DFT results

formula & symmetry & case & theory & remark & result \\
\hline
Ti-doped InGaZnO$_{4}$ (R3m, 4% of Ga sites, 4.9×10²⁰ cm⁻³) & - & crystal with Ga and Zn in separate layers, periodic array of neutral dopants, at the undoped r2SCAN lattice, no spin-orbit coupling & TASK on r2SCAN geometries & the same calculation in HSE06 missed its lab check & Fermi level relative to the valence band maximum 3.402 eV; blue shift of the absorption edge 0.740 eV; electron optical effective mass 0.376 mₑ; unscreened plasma frequency 1.34 eV \\
monoclinic hafnium dioxide & - & point defect $\mathrm{W_{Hf}}$, charge 0, spin 1, about C1 symmetry, nucleus: O with 1 W at 2.14 Å and 3 Hf at 2.16 to 2.24 Å, 2.14 Å from the atom with the most spin & HSE06 & - & smallest-magnitude principal value of the ¹⁷O hyperfine tensor 0.85 MHz; intermediate-magnitude principal value of the ¹⁷O hyperfine tensor -3.44 MHz; principal component of A(¹⁷O) with the largest absolute value 5.20 MHz; core spin-polarisation contribution to A$_{iso}$(¹⁷O) 1.51 MHz \\
Zr-Ir compound ZrIr & #63 & - & HSE06 & not checked against measurements & G/A (ballistic) across (111) 0.522 ×10¹⁵ S/m²; ballistic conductance per area, mean over all planes 0.406 ×10¹⁵ S/m² \\
N-substituted o-ZrO$_{2}$ (Pca2₁, polar) with N on 3.12% of anion sites and compensating vacancies on 1.56% of O sites & - & (111) film at +2% biaxial strain, Zr32O61N2 cell & PBEsol & not checked against measurements & mean strain-clamped static permittivity, electronic plus ionic 28.9; κ along the surface normal of the film (static, fixed strain) 28.3; orientationally averaged ε$_{∞}$ 5.61; static dielectric constant along the long a axis at fixed strain 24.0; low-frequency dielectric constant along [010], clamped cell 31.0; κ along the polar axis c (static, fixed strain) 31.7 \\
vacancy-compensated Gd-doped Pca2₁ HfO$_{2}$, Gd on 6.25% of cation sites and vacancies on 1.56% of O sites & - & (111) film at +1% biaxial strain, one quasi-random Hf30Gd2O63 cell & r2SCAN+rVV10 & not checked against measurements & mean strain-clamped static permittivity, electronic plus ionic 22.4; κ along the surface normal of the film (static, fixed strain) 21.4; orientationally averaged ε$_{∞}$ 4.68; static dielectric constant along the long a axis at fixed strain 19.5; low-frequency dielectric constant along [010], clamped cell 23.7; κ along the polar axis c (static, fixed strain) 23.9 \\
Si dangling bond (three O back bonds) near the SiO$_{2}$/Si(001) interface (model 4) & - & 3.3 Å into the amorphous SiO2 from interface 1, total charge 0, reaction: Si• + H2 → Si-H + H & r2SCAN+rVV10 & one path at one site in one model; the same calculation in HSE06 missed its lab check & forward reaction barrier 0.51 eV \\
In segregant at the Ta-terminated Cu(111)/WC-type TaN(0001) coincidence interface & - & one solute atom per 0.66 nm², matched at 4:3 surface cells, rotated by 30°, TaN strained by -0.6% and -0.6% & PBEsol & the same calculation in r2SCAN missed its lab check; an idealized interface, with no sites tried inside the TaN; the conductor would break within itself first & Rice-Wang strengthening energy per solute atom (positive = strengthening, negative = embrittling), solute remaining on the Cu surface -1.13 eV \\
CoH(PF$_{3}$)$_{2}$ on the mixed aluminum/cobalt-terminated CoAl (110) surface & - & - & optB88-vdW//rev-vdW-DF2 & the same calculation in rev-vdW-DF2 missed its lab check; some starts fell apart, so it may be short-lived & formation energy ΔE$_{f}$ with respect to solid cobalt and gaseous HF, PH$_{3}$ and H$_{2}$ -5.42 eV \\
amorphous oxide with a metal composition of In:Ga:Zn = 4:1:1 & - & O atom (neighbours Zn at 2.08 Å (which has 4 O), In at 2.09 Å (6 O), In at 2.11 Å (5 O), In at 2.21 Å (6 O)), defect-free, quenched sample 3, 1 eV broadening, energy scale calibrated to ZnO's measured peak & r2SCAN with a full core hole & not checked against measurements; a learned potential made the glass & O K-edge XANES peak height (absolute cross section, peak 1 of 2) 1.28 Mb; peak absorption cross section at the oxygen K edge (2nd peak out of 2) 0.78 Mb \\
gas-phase ion-pair formation e⁻ + ZrCl4(SMe2) → ZrCl4⁻ + Me2S⁺ + e⁻ & - & - & ωB97M-V//ωB97X-D3(BJ) & not checked against measurements & thermodynamic threshold (T = 0 K) 7.64 eV \\
theta-Ga$_{2}$Cu & #123 & (110) top surface, current in that plane and perpendicular to [1-10], single crystal with fully diffuse surfaces & r2SCAN + a Boltzmann size-effect model & not checked against measurements; its bulk resistivity comes from a calculation that missed its lab check & electrical resistivity at T = 295 K for a square cross-section interconnect line with 5 nm width 33.0 micro-ohm cm; electrical resistivity at T = 295 K for a square cross-section interconnect line with 10 nm width 21.4 micro-ohm cm; electrical resistivity at T = 295 K for a square cross-section interconnect line with 20 nm width 15.3 micro-ohm cm \\
asymmetric 50.1° grain boundary (2 -3 0)/(-2 8 -7) (Σ39) in CsCl-type RhAl & - & - & r²SCAN & - & largest interstitial void radius (void center to nearest nucleus) 2.22 Å \\
amorphous InGaZnO$_{4}$ with a surface OH concentration of 6.9 per nm² & - & reaction O-H* + O-AlEt2* → (O)2AlEt* + C2H6 (later ligand exchange; following O-H* + AlEt3 → O-AlEt2* + C2H6; the grafted Al is bonded to one O and one OH of the surface), 1.16 nm² cell & r2SCAN+rVV10 & one patch of a glass that a learned potential made; other bonds change too; the saddle covers only part of the step & ZPE correction to the activation barrier, measured from the start of the path -0.10 eV \\
InMe3 adsorbed on amorphous SiO2 with 4.1 OH per nm² & - & coverage 0.69 per nm², intact & r2SCAN+rVV10 & one small patch, and a learned potential made the glass; the surface is metastable, as it has a lower form & E$_{def}$(surface) 0.18 eV; deformation energy of the adsorbate 0.09 eV; adsorbate-slab interaction energy, excluding deformation energies -1.12 eV; adsorption energy contribution from nonlocal vdW correlation -0.33 eV \\
gaseous MeC≡CMe⁺ & - & doublet, cation of: 2-butyne & ωB97X-D3(BJ) & - & shortest bond distance r(C–H) 1.093 Å; greatest internuclear distance among the carbon–hydrogen bonds 1.106 Å; shortest C–C bond distance 1.244 Å; max. bond length d(C-C) 1.428 Å \\
Al-Ir compound Al$_{3}$Ir & #194 & antisite disorder, long-range order parameter 0.00, where 1 is ordered and 0 random & PBEsol & the perfect host distorts too; the lattice partly rebuilt itself on relaxing; a cell changed shape, which a film might not allow; not fully relaxed & N(E$_{F}$) 0.30 states/(eV atom); ΔE per atom with respect to the ideal crystal 0.219 eV per atom \\